| crystal | symmetry | theory | remark | energy of mixing ΔE_mix (reference states: In4NAs2Sb and In4NAs2Bi, both in space group P3m1) [meV/atom] |
|---|---|---|---|---|
| In8N2As4BiSb | Cm | BEEF-vdW | doubtful: it includes the strain energy of another functional's geometry | 0.779 |